DFT results

compound; symmetry; theory; ΔH_f [eV per atom]
BiB2Se6; P-1, #2; r2SCAN+rVV10; -0.20
NbFe2Au7; P4/mmm, #123; r2SCAN; 0.06
FeAlGe2; Cmmm, #65; r2SCAN; -0.03
Sc2WN4; Imma, #74; r2SCAN+rVV10; -1.48